When MgZnO2 (Cmmm, no. 65) is calculated with r2SCAN (remark: doubtful: it includes the strain energy of another functional's geometry), the energy of mixing from ZnO and MgO in the P42/mnm structure is -3.596 meV/atom.